Within r2SCAN, hexagonal Hf$_4$GaC$_2$Sb (P$\bar{6}$m2, no. 187) is found to have a g(E$_F$) of 0.34 per eV per atom.
CaCo2SiC (Cmcm) was studied in r2SCAN, where its g(E$_F$) equals 0.44 per eV per atom.
Within r2SCAN, cubic HfNi$_4$Ir intermetallic (F$\bar{4}$3m, no. 216) is found to have a g(E$_F$) of 0.63 per eV per atom.
orthorhombic Mg$_6$CuAg$_5$ intermetallic (Cmmm, no. 65) was studied in r2SCAN, where its g(E$_F$) equals 0.27 per eV per atom.
monoclinic lithium palladium plutonium selenide (Li$_3$PdPu$_2$Se$_6$) (C2/m, no. 12) was studied in r2SCAN, where its g(E$_F$) equals 0.13 per eV per atom.
Within r2SCAN, cubic ordered Sr$_{0.5}$Ca$_{0.5}$Pd (Fm$\bar{3}$m, no. 225) is found to have a g(E$_F$) of 0.34 per eV per atom.
Within r2SCAN, Ca8CuSn2 (C2/m) is found to have a g(E$_F$) of 0.48 per eV per atom.
rhombohedral Nb$_2$Fe$_3$Ru intermetallic (R$\bar{3}$m, no. 166) was studied in r2SCAN, where its g(E$_F$) equals 0.76 per eV per atom.
Within r2SCAN, monoclinic ordered CeW$_{0.5}$Mo$_{0.5}$N$_3$ (P2$_1$/c, no. 14) is found to have a g(E$_F$) of 0.55 per eV per atom.
Within r2SCAN, Ga8Al (I4/mmm) is found to have a g(E$_F$) of 0.36 per eV per atom.
orthorhombic BaAg$_3$Ga intermetallic (Fmm2, no. 42) was studied in r2SCAN, where its g(E$_F$) equals 0.45 per eV per atom.
Within r2SCAN, tetragonal V$_7$Fe intermetallic (I4/mmm, no. 139) is found to have a g(E$_F$) of 1.04 per eV per atom.